Simulation summary

3C-SiC, F(C) center, 3C polytype, charge +2, spin 1/2, about C3v symmetry, nucleus: C with 4 Si at 1.88 to 1.89 Å, 6.56 Å from the atom with the most spin, mean of 3 alike / DD-PBE0 on HSE06 geometries (remark: probably depends on the cell's size) / carbon-13 contact hyperfine coupling 10.5 MHz / ¹³C anisotropic hyperfine parameter b (A∥ = a + 2b) 0.04 MHz / integrated spin magnetization in the atom's Voronoi volume 0.002 electrons
C [Fd-3m], O on C's site, charge -1, spin 1/2, about Cs symmetry, nucleus: C with 4 C at 1.54 to 1.55 Å, 2.51 Å from the atom with the most spin, mean of 2 alike / HSE06 / carbon-13 contact hyperfine coupling 17.4 MHz / ¹³C anisotropic hyperfine parameter b (A∥ = a + 2b) 1.45 MHz / integrated spin magnetization in the atom's Voronoi volume 0.009 electrons / PAW-sphere s spin population of the atom 0.002 electrons / p contribution to the site's PAW-sphere spin magnetisation 0.006 electrons